Compound	Space group	Case	Functional	Result
W₂MoSi₆	C222, No. 21	(001)-oriented surface, slab thickness = 13.2 Å	DFT (PBEsol)	avg. NN distance rNN 2.497 Å; film thickness t from the outermost nuclear positions 11.10 Å; smallest interatomic separation 2.430 Å
antifluorite magnesium stannide	-	(111)-oriented surface, slab thickness = 15.6 Å	DFT (PBEsol)	avg. NN distance rNN 2.877 Å; film thickness t from the outermost nuclear positions 13.08 Å; smallest interatomic separation 2.818 Å
MgO	Fm-3m	(001) surface, 4.2 Å film	DFT (r2SCAN)	avg. NN distance rNN 2.098 Å; film thickness t from the outermost nuclear positions 2.153 Å; smallest interatomic separation 2.098 Å
GeBi2Te4	R-3m	sheet, 2 layers	rev-vdW-DF2	avg. NN distance rNN 3.042 Å; separation of the outermost nuclei along the surface normal 24.88 Å; mean interlayer spacing ⟨d⟩ 13.85 Å
CdPb	R-3m	(11-20) surface, 8.5 Å film	DFT (PBEsol)	avg. NN distance rNN 3.126 Å; film thickness t from the outermost nuclear positions 6.860 Å; smallest interatomic separation 3.070 Å
GdInN₂	R3̄m, No. 166	(112̄0)-oriented surface, slab thickness = 5.2 Å	DFT (PBE)	avg. NN distance rNN 2.254 Å; film thickness t from the outermost nuclear positions 3.445 Å; smallest interatomic separation 2.220 Å
CaPd₂As₂	I4/mmm, No. 139	(100)-oriented surface, slab thickness = 8.6 Å	DFT (r2SCAN)	avg. NN distance rNN 2.579 Å; film thickness t from the outermost nuclear positions 6.944 Å; smallest interatomic separation 2.437 Å
rubidium hexabromoantimonate(IV)	Fm3̄m, No. 225	(111)-oriented surface, slab thickness = 18.4 Å	DFT (PBEsol)	avg. NN distance rNN 2.898 Å; film thickness t from the outermost nuclear positions 15.31 Å; smallest interatomic separation 2.675 Å
Na2Au2PbGe	Cm	(010) surface, 9.3 Å film	DFT (PBE)	avg. NN distance rNN 2.763 Å; film thickness t from the outermost nuclear positions 7.612 Å; smallest interatomic separation 2.519 Å
YScAlN₃	P3m1, No. 156	(112̄0)-oriented surface, slab thickness = 8.0 Å	DFT (PBEsol)	avg. NN distance rNN 2.061 Å; film thickness t from the outermost nuclear positions 6.869 Å; smallest interatomic separation 1.869 Å
marcasite-type copper diselenide	-	(100)-oriented surface, slab thickness = 7.5 Å	DFT (PBEsol)	avg. NN distance rNN 2.369 Å; film thickness t from the outermost nuclear positions 6.883 Å; smallest interatomic separation 2.350 Å
BiSb₅Se₉	-	sheet	DFT (PBEsol)	avg. NN distance rNN 2.819 Å; separation of the outermost nuclei along the surface normal 6.867 Å; unit-cell edge length a 6.962 Å; mean bond length at the Bi site for 6-fold coordination 2.942 Å; mean bond length at the Sb site for 6-fold coordination 2.878 Å
Pd	Fm-3m	(111) surface, 11.2 Å film	DFT (PBEsol)	avg. NN distance rNN 2.734 Å; film thickness t from the outermost nuclear positions 8.941 Å; smallest interatomic separation 2.731 Å
CoFe	Cmme, No. 67	(010)-oriented surface, slab thickness = 4.0 Å	DFT (PBEsol)	avg. NN distance rNN 2.354 Å; film thickness t from the outermost nuclear positions 1.957 Å; smallest interatomic separation 2.310 Å
HZO	Pmmn, No. 59	(100)-oriented surface, slab thickness = 3.6 Å	DFT (PBEsol)	avg. NN distance rNN 1.980 Å; film thickness t from the outermost nuclear positions 1.911 Å; smallest interatomic separation 1.975 Å
pyrite-type NiAs2	Pa-3	(001) surface, 5.8 Å film	DFT (PBE)	avg. NN distance rNN 2.284 Å; film thickness t from the outermost nuclear positions 3.713 Å; smallest interatomic separation 2.275 Å